First-principles data

Calculations on In2Ga2SiO8 (C2/m) with SevenNet-0 (machine-learned potential) yield a bulk modulus of 153 GPa.